Formula	Case	Method	Remark	Migration barrier in the easiest direction minus the bulk's [eV]	Migration barrier in the easiest direction minus the bulk's, plus the segregation energy [eV]
diffusion of the Ti self-interstitial along the coincidence interface of C54 TiSi2(001) with N-terminated wurtzite AlN(000-1)	matched at 4:9 surface cells, rotated by 0.1°, AlN strained by 2.5% and 1.9%, with a the shortest axis and c the longest	r2SCAN	this method missed its lab check; an idealized interface; the defect's lowest form includes an antisite, and might come apart; a path might leave an antisite behind	0.54	-2.62
diffusion of the Al self-interstitial along the coincidence interface of NiAl(110) with O-terminated α-quartz SiO2(0001)	matched at 15:8 surface cells, rotated by 30°, SiO2 strained by 2.9% and 0.8%	RPBE	the same calculation in r2SCAN missed its lab check; an idealized interface; the defect's lowest form includes an antisite, and might come apart	1.42	-4.36